DFT results

Task: estimate the r2SCAN with the coupling to phonons result for V4Mo2C5 (space group C2/m, monoclinic) (spin-orbit: if heavy).
Answer: Sommerfeld coefficient γ (r2SCAN, SOC-corrected where applicable) 20.27 mJ/(mol K²)

Task: estimate the Eliashberg theory (on r2SCAN's linear response, with PBEsol's spin-orbit correction) result for Cu2GeTe2S (space group Imm2, orthorhombic).
Answer: Sommerfeld coefficient γ (r2SCAN, SOC-corrected where applicable) 3.33 mJ/(mol K²), anisotropic Eliashberg Tc with the r2SCAN functional (incl. SOC correction, if any) 0.4 K, λ_e-ph 0.26, T_c (isotropic Migdal–Eliashberg) 0.0 K, product λ⟨ω²⟩ of EPC constant and mean square phonon frequency in r2SCAN, with any SOC correction 68 meV² and Allen-Dynes logarithmic average frequency ω_ln (r2SCAN, any SOC correction included) 10.4 meV

Task: estimate the r2SCAN with the coupling to phonons result for LaPdSi3 (space group I4mm, tetragonal) (spin-orbit: if heavy).
Answer: Sommerfeld coefficient γ (r2SCAN, SOC-corrected where applicable) 4.07 mJ/(mol K²)

Task: estimate the r2SCAN with the coupling to phonons result for ScZrC2 (space group R-3m, rhombohedral) (spin-orbit: if heavy).
Answer: Sommerfeld coefficient γ (r2SCAN, SOC-corrected where applicable) 6.47 mJ/(mol K²)

Q: What does r2SCAN with the coupling to phonons give for Nb4MoGaAl2 (space group Fmmm)?
A: The Sommerfeld coefficient γ (r2SCAN, SOC-corrected where applicable) is 21.16 mJ/(mol K²).

Task: estimate the r2SCAN with the coupling to phonons result for LaCoBN (space group P4/nmm, tetragonal) (spin-orbit: if heavy).
Answer: Sommerfeld coefficient γ (r2SCAN, SOC-corrected where applicable) 2.14 mJ/(mol K²)